DFT results

crystal; symmetry; system; method; remark; result
Na3AlF6; I4/mmm; at 10 GPa; DFT-LDA; doubtful; hole conductivity effective mass (directional harmonic mean) 4.308 m_e
tetragonal MnYC; P4_2/mmc; -; r2SCAN+rVV10; not the ground state; "density of electronic states g(E) within roughly 0.2 eV on either side of the Fermi level 0.456 states/eV per atom; electron spin polarization in an energy window around E_F -29.00 %; maximum atom-resolved spin moment 2.892 μ_B"
orthorhombic InSbTe3; Cmm2; -; r2SCAN+D3(BJ); -; "crystallographic density D_x 6.331 g/cm^3; average nearest-neighbour interatomic distance 2.954 Å; lattice parameter a 4.239 Å; b 21.11 Å; unit-cell edge length c 7.259 Å"
cubic TaTiBa2O6; Fm-3m; 1.5 GPa; r2SCAN meta-GGA; -; cell volume per atom 13.2 Å³/atom